First-principles data

## clean (111) surface of copper, reaction Ru(acac)2(CO)2 → C12H13O6Ru* + H* (by C-H scission; Ru(acac)2(CO)2 = bis(acetylacetonato)dicarbonylruthenium), lateral cell area: 1.48 nm²
r²SCAN+rVV10 results
C-H distance at the transition state (a bond that the reaction breaks): 1.52 Å
lower bound on the transition state's imaginary frequency: 1102 cm-1

## bare tetragonal W2N(001) (β-Mo2N structure type), reaction Ru(EtCp)2 → C14H17Ru* + H* (by C-H scission, on the surface's metal atoms; Ru(EtCp)2 = bis(ethylcyclopentadienyl)ruthenium), lateral cell area: 1.46 nm²
r²SCAN+rVV10 results
remark: crowded by its periodic images; the slab has a lower form
C-H distance at the transition state (a bond that the reaction breaks): 1.52 Å
lower bound on the transition state's imaginary frequency: 898 cm-1
zero-point correction to the transition-state energy (relative to the separated reactants): -0.36 eV

## bare WC(0001), ending in W, reaction HfCp(NMe2)3 → C11H22HfN3* + H* (by C-H scission; HfCp(NMe2)3 = (cyclopentadienyl)tris(dimethylamido)hafnium), 0.88 nm² cell
r²SCAN+rVV10 results
remark: crowded by its periodic images
C-H distance at the transition state (a bond that the reaction breaks): 1.52 Å
lower bound on the transition state's imaginary frequency: 1136 cm-1
zero-point correction to the transition-state energy (relative to the separated reactants): -0.13 eV